PBEsol, for the best-conducting or the mean polarisation run on LiSn2 (space group P4/mmm), wavelength: 800, thickness: 10 finished: lowest plasmon energy ħω_p (highest-conductivity or averaged polarization) = 13.11 eV
an independent-particle absorption spectrum (r2SCAN, shifted to G0W0's gap) run on As8O11 (space group P1, no. 1) finished: birefringence (λ = 230 nm) = 0.153, real refractive index (230 nm) = 2.15, computed optical absorption edge minus bandgap = 0.18 eV
r²SCAN run on GdNiB4 (space group Cmmm) finished: computed electronic band gap = 0.0 eV
rev-vdW-DF2 run on Pb2HgO2Br2 (space group C2/m, no. 12) finished: formation energy = -1.0 eV/atom
optB86b-vdW run on Bi2BrCl (space group Cm, no. 8) finished: density = 6.65 g/cm^3
r²SCAN run on LiGa2Te2Cl3 (space group Imm2, no. 44) finished: computed minimum direct energy gap = 2.60 eV
PBEsol, with HSE06's band energies run on hexagonal La2O3 (space group P-3m1), carriers: both finished: acoustic phonon contribution to electron resistivity (to the nearest 5%) = 0.0 %, n-type density-of-states effective mass from HSE06 bands = 1.90 mₑ, μh (best axis, full matrix elements) = 6 cm² V⁻¹ s⁻¹, μp in the basal plane of a uniaxial (tetragonal, trigonal or hexagonal) crystal = 2 cm² V⁻¹ s⁻¹, μh along c (tetragonal, trigonal or hexagonal) = 6 cm² V⁻¹ s⁻¹, weighted hole mobility μ(m*_DOS/me)^(3/2) = 91 cm² V⁻¹ s⁻¹
r2SCAN+rVV10, from the optical spectrum run on CaCu2Si2 (space group I4/mmm, no. 139) finished: free-carrier plasma frequency ωp = 5.97 eV
r²SCAN run on Li2Zr2NbN4 (space group R-3m, no. 166) finished: formation energy = -1.4 eV/atom
PBEsol run on Ti3O (space group P6322) finished: ωln = 22.8 meV, defect-free London length λL = 107 nm, intrinsic coherence length ξ0 = 47 nm, superconducting gap variation over the Fermi surface = 21 %, λep⟨(ħω)²⟩ = 452 meV²
r2SCAN+rVV10 run on Na7P5O16 (space group P1) (remark: without LO-TO splitting) finished: highest phonon wavenumber at q = 0 (without LO–TO splitting) = 1284 cm⁻¹
PBE run on LaOs3Al2 (space group P6/mmm, no. 191) finished: volume per atom = 18 Å3/atom
r2SCAN+D4 run on yttrium oxynitrate (space group Pmmn, no. 59) finished: formation energy = -1.8 eV/atom
r2SCAN+rVV10 run on caesium germanium bromide (space group Cmcm, no. 63) finished: volume per atom = 34 Å3/atom
PBEsol, for the best-conducting or the mean polarisation run on Cr3GeC (space group Cmcm, no. 63), wavelength: 633, thickness: 10 (remark: above a zero of ε1 at 0.95 eV that is too damped to count) finished: lowest plasmon energy ħω_p (highest-conductivity or averaged polarization) = 22.86 eV
a symmetry test for polarity (on r2SCAN+U's structure) run on LiLa2FeO6 (space group R-3, no. 148) finished: intrinsic ferroelectric switching field Esw = 0.0 MV/cm
r²SCAN run on ScGaO3 (space group R3m, no. 160) finished: formation energy = -2.9 eV/atom
r²SCAN run on BeAuF3 (space group I212121, no. 24) finished: computed electronic band gap = 1.5 eV
Boltzmann equation in r2SCAN run on CuCoO2 delafossite, temperature: 300, grain: 20 finished: r2SCAN BTE lattice thermal conductivity at 300 K, averaged over x, y and z = 109.56 W m⁻¹ K⁻¹, lattice thermal conductivity κL at 300 K with 20 nm grains (r2SCAN) = 18.4 W m⁻¹ K⁻¹
derived from HSE06+D3 and from r2SCAN's bands fitted to HSE06's (with spin-orbit coupling) run on YMgCBr (space group P-3m1, no. 164), temperature: 300, bands: hse06, carriers: electrons, doping: 19 finished: computed band-gap energy (incl. SOC) = 2.60 eV
r2SCAN, for the best-conducting or the mean polarisation run on Li2In3 (space group I41/amd, no. 141) finished: lowest plasmon energy ħω_p (highest-conductivity or averaged polarization) = 1.61 eV
r2SCAN+rVV10 run on Bi2GeTe4 (space group R-3m) finished: static εr = 223
r²SCAN run on ThMgNi4 (space group F-43m) finished: volume per atom = 15 Å3/atom
PBEsol run on LiPdPtBe (space group F-43m, no. 216) finished: volume per atom = 11 Å3/atom